Computed values

ordered Sr0.5Ca0.5SO4 (space group R-3, rhombohedral) by r2SCAN → directionally averaged hole effective mass (harmonic mean) 2.828 mₑ, polycrystalline shear modulus in the Voigt-Reuss-Hill approximation 28.74 GPa, Young's modulus (Voigt–Reuss–Hill average) 74.31 GPa, elastic stiffness constant C11 101.5 GPa, elastic stiffness constant C12 50.32 GPa
ordered Sc2Se1.5Te1.5 (space group R-3m, rhombohedral) by r2SCAN+D3(BJ) → directionally averaged hole effective mass (harmonic mean) 0.332 mₑ
C8H9BrN2O3 (space group P-1, triclinic) by r2SCAN+D4 (remark: doubtful) → directionally averaged hole effective mass (harmonic mean) 5.032 mₑ
ordered Ge0.5Sn0.5S0.5Se0.5 (space group Pmm2, orthorhombic) by TASK (remark: doubtful) → directionally averaged hole effective mass (harmonic mean) 0.161 mₑ
SrPbPBr (space group R3m, rhombohedral), under uniaxial strain of +1.5% in the [1-100] direction by r2SCAN+rVV10 → directionally averaged hole effective mass (harmonic mean) 0.815 mₑ, energy difference ΔE with respect to the unstrained lattice 1.016 meV atom⁻¹, tension-positive uniaxial stress 0.733 GPa
zircon-type YbAsO4, under uniaxial strain of +1.5% in the [001] direction by PBEsol (remark: doubtful) → directionally averaged hole effective mass (harmonic mean) 2.739 mₑ
TiZr2S3Se3 (space group R3, rhombohedral) by r2SCAN → directionally averaged hole effective mass (harmonic mean) 0.275 mₑ
brannerite-type V2ZnO6 by HLE16 → directionally averaged hole effective mass (harmonic mean) 1.692 mₑ
C6H4BCl3N2Se (space group C2/m, monoclinic), at a pressure of 4.5 GPa by r2SCAN+rVV10 (remark: doubtful) → directionally averaged hole effective mass (harmonic mean) 1.700 mₑ
C2N2Se (space group Pbca, orthorhombic) by N12 → directionally averaged hole effective mass (harmonic mean) 2.059 mₑ
Gd2Si2O7 (space group C2/m) by MS1 (remark: doubtful) → directionally averaged hole effective mass (harmonic mean) 1.234 mₑ
Ga2F3 (space group C2/m, monoclinic), at a pressure of 8 GPa by PBEsol (remark: doubtful: two programs disagree under PBEsol) → directionally averaged hole effective mass (harmonic mean) 1.637 mₑ
ordered SnS0.75Se0.25 (space group Amm2, orthorhombic), at a pressure of 1.5 GPa by rev-vdW-DF2 (remark: doubtful: the gap is so narrow that the bands may be inverted) → directionally averaged hole effective mass (harmonic mean) 0.094 mₑ
Pb2AlTaO6 (space group R-3) by mBJ → directionally averaged hole effective mass (harmonic mean) 0.626 mₑ
C8H26Al2N4 (space group P-1, triclinic), at a pressure of 3 GPa by GLLB-SC → directionally averaged hole effective mass (harmonic mean) 3.296 mₑ
21R-SiC, shear strain of +2.25% between the [1-100] and [0001] directions by PBEsol → directionally averaged hole effective mass (harmonic mean) 0.620 mₑ, energy difference ΔE with respect to the unstrained lattice 2.625 meV atom⁻¹, σ_shear 3.611 GPa [measured: unstrained SiC (6H, P63mc): hole mass = 1 m_e]